At the PBEsol level, Ge1 O3 Zn1 (Amm2) shows a mean atomic volume of 14.3 Å³ per atom.

According to LDA, C1 Ga1 Hf2 (R-3m) has a density of states within about 0.2 eV of the Fermi energy of 0.290 states/eV per atom and a mean carrier speed at the Fermi energy of 6.185 10⁵ m/s.

At the r2SCAN+D3(BJ)-ATM level, F4 La1 Lu3 O4 (Imm2) shows an E_f of -3.82 eV atom⁻¹.

According to PET-OMAD-S (machine-learned potential), C (Fd-3m) (+3% shear strain between [110] and [001]) has an elastic strain energy of 8.415 meV atom⁻¹ and a shear stress τ of 16.42 GPa.

At the r2SCAN level, C2 N2 Ti3 V1 (R-3m) shows a mean atomic volume of 9.6 Å³ per atom.

At the HSE06 level, C1 N2 Nb6 (P-31m) shows a density of states within about 0.2 eV of the Fermi energy of 0.273 states/eV per atom, a Hill shear modulus of 133.9 GPa, an E_Hill of 346.6 GPa, an elastic tensor component C11 of 456.4 GPa, an elastic tensor component C12 of 191.6 GPa and an elastic tensor component C13 of 188.6 GPa.

According to r2SCAN+SOC, C2 Cr2 Sr1 (I4/mmm) has a net magnetic moment μ of 0.80 μB/atom.

According to PBEsol, Ga2AlBN4 (P-42m) has a mean atomic volume of 9.6 Å³ per atom.

At the r2SCAN level, Cu2 In1 Rh1 (I-4m2) shows a basal-plane ρe-ph at room temperature of 9.850 μΩ·cm, a phonon contribution to the c-axis resistivity at room temperature of 5.070 μΩ·cm, an electron-phonon mass enhancement parameter λ of 0.238 and an electron MFP at room temperature of 14.58 nm.

At the PET-OMAD-S (machine-learned potential) level, Pb5 S2 Sn1 Te4 (Pm) (biaxially strained by -1.2% in the (100) plane) (remark: without LO-TO splitting) shows a highest Γ-point phonon frequency of 174 1/cm.

At the r2SCAN level, InGa4P5 (I-4m2) (on the lattice of InGa4As5) shows an average nearest-neighbor distance of 2.478 Å and a ⟨dNN⟩ (P site, 4-fold coordination) of 2.494 Å.

At the HSE06 level, Ba4 H1 I1 N2 (R-3m) (uniaxially strained by +1.5% along [0001]) shows a theoretical direct gap Eg,dir of 2.108 eV.

At the r2SCAN level, C1 N3 Nb1 Ti3 (P4/mmm) shows an E_f of -1.57 eV atom⁻¹.

According to HSE06, At1 H2 Li3 (I4/mmm) has a theoretical electronic band gap of 3.82 eV.

According to r2SCAN+SOC, CaRh4P3 (P4/mmm) has an E_f of -1.00 eV atom⁻¹.

At the MACE-MPA-0+D3(BJ) (machine-learned potential) level, Sr2ScAgO4 (P4/mmm) shows an elastic tensor component C44 of 5.57 GPa and a VRH Poisson's ratio of 0.356.

At the r2SCAN level, Au1 Cu1 Sr2 (R3m) shows an a-axis length of 4.481 Å, a length of lattice vector c of 23.12 Å, a crystallographic density Dx of 5.400 g/cm3 and an average nearest-neighbor distance of 2.913 Å.

According to SevenNet-l3i5 (machine-learned potential), Bi2 Ca1 Ga2 O7 (R32) (remark: without LO-TO splitting) has a highest Γ-point phonon frequency of 743 1/cm.

According to r2SCAN+SOC, Cl1 S2 Sb1 Sr1 (C2/m) (remark: doubtful) has an electron band mass of 0.43 m₀.

According to r2SCAN, Ru3NiAl4 (Pmmm) has a density of states within about 0.2 eV of the Fermi energy of 0.486 states/eV per atom.

According to PET-OMat-S+D3(BJ) (machine-learned potential), Cd1 Hg4 Mg2 Te7 (R3m) has a bulk modulus K of 39 GPa.

According to PET-OMAD-S (machine-learned potential), Al1 B1 In1 P3 (Cm) has a mean atomic volume of 18.4 Å³ per atom.

At the r2SCAN-L level, Al1 As1 Ga2 P2 (I-4m2) (biaxially strained by -2.25% in the (001) plane) shows a mean atomic volume of 20.6 Å³ per atom.

According to r2SCAN+rVV10, Ti2Ni5Pd (I4/mmm) has a mean atomic volume of 11.9 Å³ per atom.